compound; system; functional; remark; result
rutile-structured TiO2 with 2 aluminum substituted for titanium and 1 missing oxygen atom per 8 formula units; lowest arrangement found, (101) film at -1% biaxial strain, space group P1, the ideal rutile cell's axes, single domain at 0 K and fixed strain; r2SCAN+rVV10 with PBEsol's Born charges and ε∞; "this method missed its lab check; undoped rutile TiO2 comes out much too soft"; "relative permittivity normal to the film between −1 and +1 MV/cm 57.3; induced out-of-plane polarisation at a field of 1 MV/cm, in the stiffer sense 4.88 μC/cm²; dielectric energy storage density under 1 MV/cm perpendicular to the film for the stiffer field sign 2.40 J/cm³"
anatase-phase TiO2 with 1 Ba substituted for Ti and 1 O atom removed in a cell of 16 formula units; lowest arrangement found, stress-free, space group Pm, the ideal anatase cell's axes a ≤ b, single domain at 0 K and fixed strain; LDA; "the same calculation in r2SCAN+rVV10 missed its lab check; the anatase cell is partly reconstructed; functionals disagree on whether it's polar; the cell is polar, so this may be a frozen ferroelectric's response"; "large-signal permittivity along a over ±1 MV/cm 68.1; dielectric polarisation induced along a by a 1 MV cm⁻¹ field 5.94 μC/cm²; energy storage density at 1 MV/cm along the a axis 2.47 J/cm³"